Compound; Space group; Case; Functional; Remark; Result
amorphous Ga2O3; -; "O atom (bonded to 3 Ga; 3.10 Å from the defect) at interstitial H (charge +1; as a hydroxyl; nearest metals Ga at 2.4 Å, Ga at 2.4 Å, Ga at 2.8 Å, Ga at 3.0 Å and Ga at 3.3 Å)"; HSE06 on r²SCAN geometries; "such values missed their lab check; a learned potential made the glass"; oxygen-17 quadrupolar coupling C_Q 5.71 MHz
amorphous In-Zn oxide (In:Zn = 2:1); -; "Zn atom (bonded to 4 O; 2.42 Å from the defect) at interstitial H (charge +1; as a hydroxyl; nearest metals Zn at 2.3 Å, Zn at 2.4 Å, In at 2.7 Å, Zn at 2.9 Å and In at 2.9 Å)"; HSE06 on r²SCAN geometries; "such values missed their lab check; a learned potential made the glass"; zinc-67 quadrupolar coupling C_Q 32.1 MHz
N₃Ta₄; I4/mmm; Pdᵢ diffusion, vacancy-ordered rock-salt structure; r2SCAN; -; "Bader charge on Pd at the saddle point -0.88 e; Pd magnetic moment at the saddle point 0 Bohr magnetons; relaxation volume ΔV_rel at the transition state 20.8 Å³; d_min(Pd-Ta) at the TS 2.25 angstrom; d_min(Pd-N) at the TS 2.28 angstrom"
single In-for-Co substitution 3.8 Å under the mixed Co–Si termination of CoSi₂(110); -; -; rev-vdW-DF2; -; "height h of In above the top atoms of the bare surface -3.46 angstrom; shift of In from its lattice site 0.33 angstrom; nearest In–Si separation 2.65 angstrom; Bader net atomic charge Q(In) 0.01 e; largest host-lattice atomic displacement u_max 0.64 angstrom"
NbB2; P6/mmm; Zn on Nb's site; r2SCAN; -; "q_Bader(Zn) 0.99 e; local magnetic moment on Zn 0 Bohr magnetons; trace of the relaxation volume tensor -0.8 Å³; minimum Zn-B distance 2.43 angstrom; minimum Zn-Nb distance 3.09 angstrom"
amorphous In-Ga oxide (In:Ga = 2:1); -; O atom (bonded to 2 In and 1 Ga at 1.90 to 2.14 Å), defect-free, quenched sample 5; r2SCAN; "such values missed their lab check; a learned potential made the glass"; "oxygen-17 quadrupolar coupling C_Q 5.62 MHz; EFG asymmetry parameter η 0.36"
bond-breaking step RuOF₄* → RuOF₃* + F* on oxygen-precovered ruthenium (0001), 9.8 O nm⁻²; -; 1.02 nm² cell; optB88-vdW//rev-vdW-DF2; "the same calculation in rev-vdW-DF2 missed its lab check on clean surfaces' barriers; the layer rearranges into a higher form than its reference, and a lower one may exist; the barrier may be too high, as the path starts above the reactants' lowest state; the path may rise further; only an estimate, as no saddle converged"; energy barrier for the surface reaction from the adsorbed initial state 0.65 eV
the reaction SiH3CH3* → SiH2CH3* + H* on Si-terminated NbSi2(10-12) precovered with 3.9 N(CH3)2 per nm²; -; 1.53 nm² cell; RPBE//rev-vdW-DF2; "the layer rearranges into a higher form than its reference, and a lower one may exist; it binds differently on the clean surface"; change in transition-state energy from the clean surface, with both energies relative to the gas 1.19 eV
single Fe adatom at a triangular-microfacet step edge (B step) on the (111) face of Au; -; -; RPBE; -; step-foot site energy referenced to the terrace -0.704 eV
bare monoclinic HfO2(001); -; "surface Hf atom (bonded to 6 O; 0.8 Å below the adsorbate-free surface's top heavy atom) beside intact adsorbed AlMe2Cl, coverage 0.95 per nm²"; r²SCAN on r²SCAN+rVV10 geometries; "the surface is metastable, as it has a lower form; a bond of the surface opens"; "ground-state Bader charge of Hf 2.66 e; atoms-in-molecules (AIM) charge on Hf with the core vacancy present and its charge counted 2.79 e"
zinc-blende Ge₀.₅Si₀.₅; -; substitutional oxygen impurity at the germanium site (O(Ge)), ordered model, charge -1, 1 unpaired electron, O relaxed off the site, like an interstitial beside a vacancy; HSE06; from a small supercell, whose images affect the defect strongly; "interatomic distance from O to each of its 2 nearest Si among the neighbours of O and of its original site 1.67 angstrom; spring constant for stretching between oxygen and each of the 2 closest silicon atoms adjacent to it or to its initial position 17.8 eV/Å²; distance r(O–Si) to the 3rd–4th nearest Si (counting atoms neighbouring O or its initial position) 3.10 angstrom; radial force constant for the 3rd to 4th shortest O–Si contacts (counting Si atoms neighbouring O or its unrelaxed site) 0.7 eV/Å²"
reaction AlCl3* → AlCl2* + Cl* on Al-terminated θ-CuAl2(001) precovered with 3.8 (Cp) per nm²; -; 1.83 nm² cell; r²SCAN+rVV10//rev-vdW-DF2; "the same calculation in rev-vdW-DF2 missed its lab check on clean surfaces' barriers; the surface itself rearranges; the layer rearranges into a higher form than its reference, and a lower one may exist; the search may have missed a lower arrangement of the layer; only an estimate, as no saddle converged; it binds differently on the clean surface; the clean surface's cell may differ in width"; change in transition-state energy from the clean surface, with both energies relative to the gas 1.56 eV
AlN; -; boron-oxygen pair (B(Al)–O(N)), charge -1, C1 but nearly Cs symmetry; HSE06 at r²SCAN's lattice; -; "average B–N bond length over 3 bonds to the defect B 1.666 angstrom; average O–Al bond length over 3 bonds to the defect O 1.823 angstrom"
HfS2 (P-3m1) with P on 2.08% of the S sites (6.2×10²⁰ cm⁻³); -; bulk layered crystal, periodic array of neutral dopants, at the undoped r2SCAN+rVV10 lattice, no spin-orbit coupling; HSE06 on r²SCAN+rVV10 geometries; not checked against measurements; "shift of the conduction band minimum on doping, referenced to the host atomic cores 0.020 eV; unfolded weight at the conduction band edge Ec 99 %; atom-projected weight of P at the conduction band edge EC 0.4 %; conduction band edge spin splitting (minority minus majority) 0.016 eV"
amorphous In-Ga-Zn-O (In:Ga:Zn = 2:3:1); -; "Ga atom (neighbours O at 1.83, 1.84 and 1.85 Å; H at 1.62 Å; nearest metal Ga at 3.19 Å; 1.62 Å from the defect) at an O vacancy holding one H (charge +1; as H on metal; the missing O was bonded to 2 In and 2 Ga; nearest metals Ga at 1.9 Å, In at 2.3 Å, Ga at 2.5 Å, In at 2.8 Å and Ga at 3.6 Å)"; r2SCAN; "such values missed their lab check; a learned potential made the glass"; "⁷¹Ga quadrupole coupling constant (C_Q) 3.1 MHz; EFG asymmetry parameter η 0.71"
reaction RhCl(CO)2* → Rh(CO)2* + Cl* on Si-terminated MnP-type RhSi(011) (axes b < a < c) precovered with 7.6 Cl per nm²; -; 1.58 nm² cell; rev-vdW-DF2; the layer rearranges into a higher form than its reference, and a lower one may exist; "r(Rh···Cl) of the scissile bond in the transition structure 3.03 angstrom; imaginary frequency of the transition state (magnitude, rigid slab) 42 cm^-1; net Bader charge of the adsorbate at the transition state -0.98 e; ZPVE correction to the forward barrier height -0.02 eV"
InGaZnO₄ quenched into the amorphous state at 3 K ps⁻¹; -; "O atom (bonded to 1 Ga and 2 Zn; 3.05 Å from the defect) at interstitial H (charge -1; as a hydroxyl; nearest metals Ga at 2.3 Å, Zn at 2.4 Å, Zn at 2.5 Å, Zn at 2.6 Å and In at 2.6 Å)"; LAK on r²SCAN geometries; "such values missed their lab check; a learned potential made the glass; it may ionize in a larger cell; metals trap two of the electrons, and in HSE06 such forms are almost never as stable as charge +1"; oxygen-17 quadrupolar coupling C_Q 4.12 MHz
adsorbed nickel cluster of 6 atoms on clean distorted cubic TaN(100); -; lowest form found, unreacted with the surface; r²SCAN+rVV10; "this method missed its lab check; rests on an intact structure that is metastable against reacting with the surface; the slab's magnetism may be an artefact; a soft, vacancy-free slab, unlike the real crystal; the flat form isn't level"; "energy gain per atom on clustering of isolated adatoms (positive if clustering is favorable) 0.63 eV; adatom detachment energy (one atom, final state an isolated adatom) 0.97 eV"
BN; F-43m; Be on B's site next to a vacancy of N, in its lowest form at each charge; r2SCAN; not checked against measurements; "lowest principal value of the force dipole tensor at defect charge q = +2, Fermi level at the top of the valence band (positive when it dilates the crystal) 7.3 eV; intermediate principal component of the defect elastic dipole in charge state +2, Fermi energy at the valence-band maximum, positive for a defect that expands the host 18.7 eV; most positive principal value of the elastic dipole tensor for charge state +2, Fermi level pinned at the VBM (positive for an expansive defect) 18.7 eV"
bare (0001)-oriented slab of hexagonal La₂O₃; -; "surface O atom (bonded to O and 4 La; 2.3 Å below the adsorbate-free surface's top heavy atom) beside reacted XeF2 (split into Xe (on La) and 2 × F (on La)), coverage 0.83 per nm²"; r²SCAN ΔSCF on r²SCAN+rVV10 geometries; "its lab check passed, but had no case like this; the substrate's O line converged slowly; other products may be lower"; initial-state contribution to the O 1s core-level shift relative to the substrate peak 2.49 eV
the reaction cyclo[CH(SiI2)CHCHCHCH]* → (Cp)* + SiI2* on Si/Ti-terminated Ti5Si3(0001); -; -; rev-vdW-DF2; "this method missed its lab check; the surface itself rearranges; the program warned about an electronic state"; energy barrier for the surface reaction from the adsorbed initial state 0.89 eV
ordered In₀.₂₅Al₀.₇₅As; P4̄3m; interstitial iron (Feᵢ), an ordered alloy; r2SCAN; -; "iron Bader net charge at a total defect charge of +2 0.66 e; iron Bader net charge at a total defect charge of +1 0.32 e; iron Bader net charge at a total defect charge of 0 -0.19 e"
Si2N2O; Cmc21; Pd migration by the interstitial mechanism, path: the lowest for long-range travel along one line, charge 0; DD-r²SCAN; not checked against measurements; "minimum eigenvalue of ΔPij = Pij(saddle) − ⟨Pij(ground state)⟩, averaged over orientations, P being the elastic dipole tensor (positive for expansion) 0.6 eV; intermediate principal value of the saddle-point elastic dipole tensor relative to the orientation-averaged ground state (positive = expansive) 3.5 eV; max. principal value of the migration dipole tensor, transition state minus orientational average of the ground state (> 0 for expansion) 6.7 eV"
gaseous GaCl2(OtBu); -; name: (tert-butoxo)dichlorogallium; G0W0@ωB97X-D3(BJ)//ωB97X-D3(BJ); not checked against measurements; "binding energy of occupied level 2 counted down from the HOMO, degenerate levels counted once 11.9 eV; binding energy of occupied level 3 counted down from the HOMO, degenerate levels counted once 12.2 eV; binding energy of occupied level 4 counted down from the HOMO, degenerate levels counted once 12.5 eV; binding energy of occupied level 5 counted down from the HOMO, degenerate levels counted once 12.9 eV; binding energy of occupied level 6 counted down from the HOMO, degenerate levels counted once 13.2 eV; binding energy of occupied level 7 counted down from the HOMO, degenerate levels counted once 13.5 eV"
As₂Se₃ (amorphous); -; reaction Se-Se + HCl → Se-Cl + H-Se of one molecule with one Se-Se bond, at one 2.33 Å bond picked as typical, with the attacked Se bonded to 1 Se and 1 As, and the leaving Se to 1 Se and 1 As at an angle of 108° to the bond; PBE0-D3(BJ) on r²SCAN+rVV10 geometries; "a learned potential made the glass; the highest of 2 saddles; a higher saddle may lie on the way"; calculated transition-state band gap at Γ 2.37 eV
a Si dangling bond (backed by three N) with added SH near the interface of Si3N4 on the polar faces of GaN; -; 1.0 Å into the amorphous Si3N4 from interface 2, the N face, (000-1), of GaN against Si3N4; HISS; "one site in one model; the site was built around H, so may be tight; a lower structure may be missing; a nearby site is lower; a lower state of another sort isn't counted; not checked against measurements"; BE relative to a free SH radical (positive = bound), charge state +1 initial and final 0.46 eV
C; Fd-3m; Y on C's site, charge +2, spin 3/2, about C3v symmetry, nucleus: C with 4 C at 1.52 to 1.55 Å, 2.17 Å from the atom with the most spin, mean of 6 alike; HSE06; the ground state is unsure; "A(¹³C) principal value (smallest in magnitude) 9.82 MHz; intermediate-magnitude principal value of the ¹³C hyperfine tensor 10.0 MHz; ¹³C hyperfine principal value Azz (largest in magnitude) 15.9 MHz; core spin-polarisation contribution to the ¹³C Fermi contact term -1.65 MHz"
GaN; -; arsenic-lithium pair (As(N)–Liᵢ), in its lowest form at each charge; DD-r²SCAN; not checked against measurements; "relaxation volume ΔV_rel of the +1 charge state, Fermi energy at the valence band edge 21.6 Å³; relaxation volume ΔV_rel of the +1 charge state, Fermi energy at the conduction band edge 27.6 Å³; slope of defect formation energy vs. (001) biaxial tensile strain, charge state +1, Fermi level at VBM -444 meV/%; lowest slope of formation energy vs. tensile strain among defect orientations, uniaxial stress along [100], charge +1, Fermi level at the valence band maximum -152 meV/%; maximum strain derivative of the defect formation energy over orientations, uniaxial tension along [100], charge state +1, Fermi level at the VBM -144 meV/%"
SiO₂ on polar 4H-SiC surfaces; -; "C atom (bonded to 4 Si at 1.86 to 1.93 Å; 2.1 Å from the defect's centre; 6.3 Å into the 4H-SiC from the interface at the Si face (0001) of 4H-SiC) at a Si vacancy (charge -2; 5.8 Å into the 4H-SiC from the interface at the Si face (0001) of 4H-SiC) in a stack"; HSE06; one small model of the interface; ground-state IAO charge of C -1.12 e
gas-phase dissociative ionization e⁻ + Cu(nacnac)(PF3) → Cu(nacnac)⁺ + PF3 + 2 e⁻; -; nacnac: N,N'-dimethyl-2,4-pentanediiminato; B2GP-PLYP-D3(BJ)//ωB97X-D3(BJ); "not checked against measurements; spin-contaminated"; thermochemical onset at 0 K 8.31 eV
unsupported orthorhombic TiO₂(110) film (α-PbO₂ type, Pbcn, 4 cation layers); -; indexed on a 4.5 × 5.5 × 4.9 Å cell, with 2 H2O taken up on each face per 35 Å² cell; one-shot HSE06 on r²SCAN+rVV10 orbitals and geometries; "not checked against measurements; sensitive to the arrangement of H"; ionization energy shift with respect to the bare film (referenced to the bulk band edge, average of both faces) 0.33 eV
hydroxylated α-Al₂O₃(0001) with a bridging OH density of 15.3 nm⁻²; -; gain peak (mostly the antisymmetric C-H stretch of CH3 bonded to C) in the infrared difference spectrum (after less before, reacting groups only, field normal to the surface, 20 cm-1 line width) of the step O-H* + Ru(EtCp)2 → O-Ru(EtCp)* + EtCpH, 1.4 nm² cell; r²SCAN+rVV10; "such values missed their lab check in r2SCAN+rVV10; the product may have lower forms"; wave number (harmonic) 3093 cm^-1